Calculated properties

[GGA-PBEsol] SnSi₄C₅ in No. 8, Sn-site Ga, 1 of 5 replaced: length of lattice vector a = 10.51 Å, b-axis length = 3.135 Å, lattice constant c = 7.773 Å, avg. dopant–NN distance (4 neighbors) = 2.036 Å, relative variation of the volume per atom = -1.081 %